First-principles data

[EV93] monoclinic In₅P₃As₂ (space group No. 5) (remark: doubtful): orientationally averaged electronic relative permittivity ε_r,∞ = 10.59, mean long-wavelength refractive index = 3.255
[r2SCANh] Mg2AsP7 (space group P1): threshold energy for strong absorption (10 per micrometer) = 2.752 eV, reflectance (589 nm) = 29.77 %, real part of the complex refractive index at 589 nm = 3.396, absorption index k at 589 nm = 0.127, real part of the complex refractive index at 193 nm = 2.521, absorption index k at 193 nm = 2.584